Computed values

[AM05] Mg₅Y₃ [Cmmm], zinc replacing magnesium (site 3 of 3), 1 out of 20 (remark: doubtful: it includes the strain energy of another functional's geometry): substitutional energy = -0.3 eV
[DFT-PBEsol] gamma-gallium monoselenide, ruthenium replacing gallium (site 2 of 2), 1 out of 14 (remark: doubtful: it includes the strain energy of another functional's geometry): substitutional energy = 3.1 eV
[DFT-PBEsol] Hf2SnS4Se2 [P3m1], P substituting for S (site 4 of 4), 1 in 16 (remark: doubtful: it includes the strain energy of another functional's geometry): substitutional energy = 2.5 eV
[r2SCAN+SOC] Ir₆RhV [P4/mmm], niobium replacing vanadium, 1 out of 4 (remark: doubtful: it includes the strain energy of another functional's geometry): substitutional energy = -0.2 eV
[DFT-r2SCAN] As₂K₂Si [Ibam], sulfur replacing arsenic, 1 out of 12: substitutional energy = 0.0 eV
[PBEsol+D3] Ga7AlAs8 [Fmm2], Zn substituting for Ga (site 2 of 3), 1 in 14 (remark: doubtful: it includes the strain energy of another functional's geometry): substitutional energy = 0.6 eV
[DFT-PBEsol] Ca₂Ga₃SiZn₄ [P-4m2], indium replacing zinc (site 3 of 3), 1 out of 12: substitutional energy = 0.5 eV
[r2SCAN+D3(BJ)] As₄Ga₇N₃ [R3], sulfur replacing nitrogen, 1 out of 6: substitutional energy = 0.1 eV